DFT results

titanium tantalum indium carbide (TiTaInC) in P6̄m2 by DFT (r2SCAN) => minimum Ti–C interatomic distance 2.11 Å, minimum Ta–C interatomic distance 2.19 Å, minimum Ti–In interatomic distance 3.01 Å, minimum Ta–In interatomic distance 3.02 Å
Ag₂P₂O₇ in C2/m by DFT (r2SCAN) => band gap pressure coefficient -4.1 meV/GPa, computed dE_g/d ln V 0.29 eV, computed a_V (lowest direct gap) 0.09 eV, logarithmic volume derivative of the magnetic moment -0.14, bulk modulus 72.1 GPa
calcium nickel indium silicide (Ca₂Ni₄InSi₃) in P4̄m2 by DFT (r2SCAN) => reflectance (λ = 450 nm) 48 %, reflectance (λ = 550 nm) 54 %, reflectance (λ = 633 nm) 57 %, reflectance (λ = 650 nm) 59 %
intermetallic Sc₂Cu₂Zn₃ in C2/m by DFT (r2SCAN) => interband part of Im ε(ω) at a photon energy of 0.5 eV 91, interband part of Im ε(ω) at a photon energy of 0.75 eV 72, interband part of Im ε(ω) at a photon energy of 1 eV 45, interband part of Im ε(ω) at a photon energy of 1.25 eV 31, interband part of Im ε(ω) at a photon energy of 1.5 eV 22, interband part of Im ε(ω) at a photon energy of 2 eV 16
Ca3ZnAl in Cmcm by DFT (r2SCAN) => electron occupation of the 3d subshell per zinc atom 10, normalized first moment of the occupied Zn 3d projected density of states about E_F -7.15 eV, electron occupation of the 3p subshell per aluminum atom 3.5, normalized first moment of the occupied Al 3p projected density of states about E_F -1.16 eV
potassium silver plutonium selenide (K₃AgPu₂Se₆) in C2/m by r2SCAN+rVV10 => mean Bader charge on potassium atoms 0.79 e, mean Bader charge on silver atoms 0.44 e, mean Bader charge on plutonium atoms 1.85 e, mean Bader charge on selenium atoms -1.09 e
Sc₂Ru₆BC in Fm3̄m by DFT (r2SCAN) => volume per atom 13.6 Å³/atom
Ca3Ag7Ge4 in C2/m by DFT (r2SCAN) => electron occupation of the 4d subshell per silver atom 9.8, normalized first moment of the occupied Ag 4d projected density of states about E_F -5.03 eV, electron occupation of the 4s subshell per germanium atom 1.7, normalized first moment of the occupied Ge 4s projected density of states about E_F -8.47 eV, electron occupation of the 4p subshell per germanium atom 3.7, normalized first moment of the occupied Ge 4p projected density of states about E_F -2.45 eV
intermetallic MgAg₄Ga₂ in I4/mmm by DFT (r2SCAN) => spectral width of the hyperbolic regime 0.00 eV, interband ε_2 averaged over 800–2500 nm 61
intermetallic Fe₃Ni₂Pt₂ in C2/m by DFT (r2SCAN) => minimum Fe–Ni interatomic distance 2.53 Å, minimum Fe–Pt interatomic distance 2.58 Å, first-neighbor distance r(Fe–Fe) 2.59 Å
cesium thallium molybdenum chloride (Cs₂TlMoCl₆) in Fm3̄m by r2SCAN+U+rVV10 => CBM effective mass 1.40 m_0
CaPtSn in Pnma by DFT (r2SCAN) => interband part of Im ε(ω) at a photon energy of 0.5 eV 64, interband part of Im ε(ω) at a photon energy of 0.75 eV 49, interband part of Im ε(ω) at a photon energy of 1 eV 27, interband part of Im ε(ω) at a photon energy of 1.25 eV 21, interband part of Im ε(ω) at a photon energy of 1.5 eV 18, interband part of Im ε(ω) at a photon energy of 2 eV 11